First-principles data

nickel replacing ruthenium at a Σ5 (210)[001] symmetrical tilt boundary in CsCl-structured RuAl, with 0.84 solute atoms per square nanometre by DFT-r2SCAN (remark: not checked against measurements; the solute's site lies off the boundary plane) -> segregation energy from the same sort of site in bulk RuAl (negative if bound) (most stable site) 0.12 eV